bare Cu(111) following chlorine adsorption, 6.1 × 10¹⁴ cm⁻² Cl added, reaction Cl(g) → Cl(surface), surface unit cell of 0.66 nm² by rev-vdW-DF2//r2SCAN+rVV10 (remark: r2SCAN+rVV10 missed its lab check) → avg. reaction energy, zero to current coverage -3.38 eV
reorganized form of the bare monoclinic HfO2 (001) facet after HCl adsorption to a coverage of 11.4 nm⁻², reaction HCl(g) → HCl(surface, split or whole), surface unit cell of 1.05 nm² by RPBE//r2SCAN+rVV10 (remark: not checked against measurements; a rebuilt layer, which a real surface needn't reach) → avg. reaction energy, zero to current coverage -0.66 eV, mean differential reaction energy over the coverage step from 8.5 per nm² to this coverage -0.94 eV